Computed values

## the reaction CH2CHCHCO* → CHCHCHCO* + H* on Ru(0001)
harmonic transition-state theory on r²SCAN+rVV10//rev-vdW-DF2 results
remark: the same calculation in rev-vdW-DF2 missed its lab check on barriers
log10 of the forward rate constant in s⁻¹ (200 °C): 10.2
log10 of the forward rate constant in s⁻¹ (300 °C): 10.7
log10 of the forward rate constant in s⁻¹ (400 °C): 11.0
log10 of the backward rate constant in s⁻¹ (300 °C, per site at unit coverages): 5.8
log10 of the reaction probability per collision from the gas (300 °C): 0.0